Simulation summary

crystal & space group & case & functional & remark & result \\
\hline
a-InGaZnO (In:Ga:Zn = 5:1:3) & - & In atom (bonded to 5 O; 3.37 Å from the defect) at interstitial H (charge +1; as a hydroxyl; nearest metals Zn at 2.4 Å, In at 2.5 Å, In at 2.8 Å, In at 3.0 Å and In at 3.1 Å) & DFT-r2SCAN & such values missed their lab check, which had only other elements; a learned potential made the glass & quadrupole coupling C_Q of ¹¹⁵In 395 MHz; field-gradient asymmetry η 0.30 \\
4H-SiC & P63mc & Se migration by the vacancy mechanism, path: the lowest for long-range travel within one plane, on Si's site, paired with a vacancy of Si, charge +1 & DD-r2SCAN & a rival form or path lies close; the supercell may bias an open shell's anisotropy; not checked against measurements & slope of the migration barrier with tensile biaxial strain in the (001) plane -342 meV/%; slope of the migration barrier with tensile strain under uniaxial stress along [100] (minimum over orientations) -193 meV/%; slope of the migration barrier with tensile strain under uniaxial stress along [100] (maximum over orientations) -31 meV/% \\
aqueous cleavage of the Si-Si bond of SiH(OSiH3)(SiH3)-SiH3 (a cluster model of silicon's native oxide) by F⁻ & - & 3 extra explicit H2O, [etchant] = 1 M, associative pathway & r2SCAN-D4/SMD//B3LYP-D4 & this method missed its lab check; no saddle was found, so a constrained structure stands in for it & Gibbs energy of the first transition state relative to the separated reactants (Si-F forms, 25 °C) 44.2 kJ/mol; Gibbs energy of the second transition state relative to the separated reactants (Si-Si breaks, 25 °C) 67.3 kJ/mol; Gibbs energy of the third transition state relative to the separated reactants (Si-O forms, 25 °C) 69.0 kJ/mol \\
amorphous In-Ga-Zn oxide (In:Ga:Zn = 1:2:1) & - & O atom (neighbours Ga at 1.90 Å (which has 3 O), Ga at 1.91 Å (5 O), Zn at 2.09 Å (5 O), In at 2.28 Å (6 O); 2.95 Å from the defect) at an O vacancy (charge +1; the missing O was bonded to 2 Ga and 1 Zn; nearest metals Ga at 1.7 Å, Zn at 2.0 Å, Ga at 2.6 Å, Zn at 3.4 Å and Ga at 3.5 Å) & HSE06 on r2SCAN geometries & a learned potential made the glass; this form is never the stable one in HSE06 & net s spin on the atom (in its PAW sphere) 0.005 electrons; net p spin on the atom (in its PAW sphere) 0.036 electrons \\
a 6-atom Pd cluster on TiN(111), with a full layer of NH in the places of the next N & - & lowest heaped or upright form & r2SCAN+rVV10 & an idealized termination & shortest Pd-Pd distance within the cluster 2.55 Å; shortest distance to a surface H atom 2.13 Å; net Bader charge on the cluster 0.12 e; net Hirshfeld spin moment on the cluster 0.2 μB; adhesion energy against the free cluster frozen in this shape (positive if bound) 3.92 eV \\
amorphous HfO2 with 6.7 OH per 100 Å² of surface & - & reaction [CHO2]* + HfCp(NMe2)3 → NMe2* + [CHO2]Hf(C5H5)(NMe2)2* (HfCp(NMe2)3 = (cyclopentadienyl)tris(dimethylamido)hafnium) at a full inhibitor layer of HCOOH (bound by HCOOH + OH* → CHO2* + H2O; 6.7 per nm²), less one molecule per cell,, surface cell area 1.19 nm² & HSE06-D3(BJ)//r2SCAN+rVV10 & not checked against measurements; from a constrained structure, not a true saddle; one patch of a glass that a learned potential made; the top may be a constrained point on the way into the layer & transition-state energy (relative to the separated reactants) -0.42 eV \\
Si0.5Ge0.5(100), with OH on each dimer's Si and H on its Ge, on alternate sides of the row & - & etch step (*Ge)(*GeH)(*Si)Si(OH) + H2O(g) → (*Ge)(*GeH)Si(OH)2 + *SiH (H2O breaking the Si-Si back bond), at the Si that starts bonded to O at 1.66, Si at 2.36, Ge at 2.40 and Ge at 2.47 Å, whose 2.36 Å bond breaks, 1.22 nm² cell & r2SCAN+rVV10 & one random arrangement of the alloy; so low a frequency is only rough & lower bound on the transition state's imaginary frequency 193 cm-1 \\
gaseous SnH2Me & - & name: dihydrido(methyl)tin & ωB97X-D3(BJ) & - & Hirshfeld charge on the Sn atom 0.30 e; Hirshfeld charge on each lone H on the central Sn -0.09 e; Hirshfeld charge on the methyl ligand -0.11 e; Hirshfeld spin population on the Sn atom 0.79; Hirshfeld spin population on each lone H on the central Sn 0.06; Hirshfeld spin population on the methyl ligand 0.09 \\
the gas-phase reaction WCl5 + SiH3NHSiH3 → W(N(SiH3)2)Cl4 + HCl & - & second reactant: a molecular model of an imide bridge; surface modeled: silicon nitride & r2SCAN-D4//ωB97X-D3(BJ) (ωB97X-V for some structures) & not checked against measurements; strong spin-orbit coupling is left out & activation enthalpy at 298 K (from separated reactants, doublet path) 18.9 kJ/mol \\
amorphous TiO2 with 4.1 OH per 100 Å² of surface & - & reaction O-H* + MoO2Cl2 → O-MoO2Cl* + HCl at a full inhibitor layer of butylphosphonic acid (bound by BuPO3H2 + OH* → PC4H10O3* + H2O; 3.4 per nm²), surface cell area 1.46 nm² & rev-vdW-DF2//r2SCAN+rVV10 & not checked against measurements; one patch of a glass that a learned potential made; the separated products may be too high & reaction energy (from the separated reactants to the separated products) 1.96 eV \\
Cu(111) (clean surface) & - & reaction [C8H20NSi]* + HfCp(NMe2)3 → NMe2* + [C8H20NSi]Hf(C5H5)(NMe2)2* (HfCp(NMe2)3 = (cyclopentadienyl)tris(dimethylamido)hafnium) at a full inhibitor layer of butyl(dimethylamino)dimethylsilane (bound by SiMe2(nBu)(NMe2) → SiC8H20N* + ½ H2; 1.3 per nm²), 1.48 nm² periodic slab, gas held at 10 Pa & transition-state theory on optB88-vdW//r2SCAN+rVV10 & not checked against measurements; a structure isn't fully relaxed; from a constrained structure, not a true saddle; the final products' energy is unknown; with estimated vibrations & log10 of the net rate per site in s⁻¹, ignoring competing reactions (150 °C) -22.0; log10 of the net rate per site in s⁻¹, ignoring competing reactions (250 °C) -18.3; log10 of the net rate per site in s⁻¹, ignoring competing reactions (350 °C) -15.8 \\
pair of neutral F and Fe atoms in vacuum & - & head-on approach along the lowest potential curve found, at the stated c.m. energy & scalar-relativistic LDA & not checked against measurements & distance of closest approach (at 1 eV) 1.251 Å; distance of closest approach (at 3 eV) 1.214 Å; distance of closest approach (at 10 eV) 1.122 Å; distance of closest approach (at 30 eV) 0.970 Å; distance of closest approach (at 100 eV) 0.749 Å; distance of closest approach (at 300 eV) 0.562 Å \\